{"formula": "InN2Sc3Zn2", "sg": "Amm2", "xc": "GGA-PBEsol", "remark": "doubtful: the cell and its end members may not have kept one structure", "energy of mixing from Sc2ZnN and In2ZnN in the Cmcm structure [meV/atom]": -73.22}
{"formula": "ScIn3Zn2N2", "sg": "Amm2", "xc": "PET-MAD-S 1.6 (machine-learned potential)", "remark": "doubtful: the cell and its end members may not have kept one structure", "energy of mixing from Sc2ZnN and In2ZnN in the Cmcm structure [meV/atom]": -79.57}